Computed values

formula	theory	remark	result
amorphous Si₀.₄₉Ta₀.₄₁Y₀.₁O₂.₁₅₅	a learned potential	-	mass density ρm 4.506 g/cm^3; atomic number density ρ0 65.193 atoms/nm³; mean cation coordination number 4.785
amorphous Sb–Se (60 at.% Sb and 40 at.% Se)	r2SCAN+rVV10	a learned potential made the glass	material density 5.70 g/cm^3
amorphous Ge₀.₅₉Ba₀.₂₂Al₀.₁₃Ti₀.₀₆O₁.₇₁₅	r2SCAN+rVV10	a learned potential made the glass	material density 4.259 g/cm^3; E 53.055 GPa; mean cation coordination number 5.000; mean nearest-neighbour bond distance 2.149 Å; formation energy per atom -2.327 eV per atom
amorphous Sb15Se85	r2SCAN+rVV10	a learned potential made the glass	material density 4.58 g/cm^3
amorphous In66Zn18W16 oxide	r2SCAN+rVV10	a learned potential made the glass	material density 6.852 g/cm^3; E 97.246 GPa; mean cation coordination number 5.366; mean nearest-neighbour bond distance 2.085 Å; formation energy per atom -1.867 eV per atom
amorphous Si₀.₅₉B₀.₄₁O₁.₇₉₅	r2SCAN+rVV10	a learned potential made the glass	material density 2.074 g/cm^3; E 43.288 GPa; mean cation coordination number 3.584; mean nearest-neighbour bond distance 1.533 Å; formation energy per atom -2.795 eV per atom
amorphous Al59Si23Y18 oxide	a learned potential	-	mass density ρm 3.226 g/cm^3; atomic number density ρ0 79.083 atoms/nm³; mean cation coordination number 4.683
amorphous Fe–Hf–W (70 at.% Fe, 20 at.% Hf and 10 at.% W)	r²SCAN	a learned potential made the glass	material density 10.966 g/cm^3; average atomic coordination 12.625; mean nearest-neighbour bond distance 2.725 Å; formation energy per atom 0.103 eV per atom
amorphous Y70Zr16Hf14 oxide	r2SCAN+rVV10	a learned potential made the glass	material density 5.933 g/cm^3; E 121.949 GPa; mean cation coordination number 6.417; mean nearest-neighbour bond distance 2.248 Å; formation energy per atom -3.800 eV per atom
amorphous W–Ti–B (50 at.% W, 10 at.% Ti and 40 at.% B)	r²SCAN	a learned potential made the glass	material density 13.8 g/cm^3
amorphous Ga₀.₂₇Ge₀.₀₅Se₀.₆₈	r2SCAN+rVV10	a learned potential made the glass	material density 4.56 g/cm^3
HfO<sub>2</sub>-SiO<sub>2</sub>-La<sub>2</sub>O<sub>3</sub> glass (29.2 mol% SiO<sub>2</sub> and 12.4 mol% La<sub>2</sub>O<sub>3</sub>, balance HfO<sub>2</sub>)	r2SCAN+rVV10	a learned potential made the glass	material density 6.952 g/cm^3; E 104.493 GPa; mean cation coordination number 5.957; mean nearest-neighbour bond distance 2.141 Å; formation energy per atom -3.553 eV per atom
amorphous Sn₀.₄₁In₀.₃₄Ga₀.₂₅O₁.₇	r2SCAN+rVV10	a learned potential made the glass	material density 6.355 g/cm^3; E 114.401 GPa; mean cation coordination number 5.462; mean nearest-neighbour bond distance 2.059 Å; formation energy per atom -1.818 eV per atom
amorphous Si₀.₆₁Ti₀.₂₅Al₀.₀₈Zr₀.₀₆O₁.₉₆	r2SCAN+rVV10	a learned potential made the glass	material density 2.823 g/cm^3; E 74.724 GPa; mean cation coordination number 4.310; mean nearest-neighbour bond distance 1.727 Å; formation energy per atom -3.080 eV per atom
amorphous As48Se52	r2SCAN+rVV10	a learned potential made the glass	material density 4.47 g/cm^3
amorphous Ge13Se56S31	r2SCAN+rVV10	a learned potential made the glass	material density 3.56 g/cm^3
amorphous Ge24As20Te56	r2SCAN+rVV10	a learned potential made the glass	material density 5.26 g/cm^3
amorphous silicon calcium oxynitride (Ca/(Si+Ca) = 0.49, N/(N+O) = 0.39)	r2SCAN+rVV10	a learned potential made the glass	material density 2.954 g/cm^3; E 108.270 GPa; mean cation coordination number 5.019; mean nearest-neighbour bond distance 2.125 Å; formation energy per atom -2.458 eV per atom
amorphous Sn₀.₆₂In₀.₂₄Ga₀.₀₈Si₀.₀₆O₁.₈₄	r2SCAN+rVV10	a learned potential made the glass	material density 6.224 g/cm^3; E 113.306 GPa; mean cation coordination number 5.568; mean nearest-neighbour bond distance 2.058 Å; formation energy per atom -1.833 eV per atom
amorphous Si₀.₇₂Ba₀.₂₈O₁.₇₂	r2SCAN+rVV10	a learned potential made the glass	material density 3.47 g/cm^3
amorphous Al69Si20Y11 oxide	a learned potential	-	mass density ρm 3.084 g/cm^3; atomic number density ρ0 81.027 atoms/nm³; mean cation coordination number 4.552
amorphous Sn₀.₇Ge₀.₃O₂	r2SCAN+rVV10	a learned potential made the glass	material density 5.85 g/cm^3
Al<sub>2</sub>O<sub>3</sub>-HfO<sub>2</sub>-ZrO<sub>2</sub> glass (36.4 mol% ZrO<sub>2</sub> and 21.2 mol% Al<sub>2</sub>O<sub>3</sub>, balance HfO<sub>2</sub>)	r2SCAN+rVV10	a learned potential made the glass	material density 6.33 g/cm^3
amorphous Bi₀.₅₇Si₀.₃₁Zn₀.₁₂O₁.₅₉₅	r2SCAN+rVV10	a learned potential made the glass	material density 6.615 g/cm^3; E 57.115 GPa; mean cation coordination number 4.806; mean nearest-neighbour bond distance 2.102 Å; formation energy per atom -1.944 eV per atom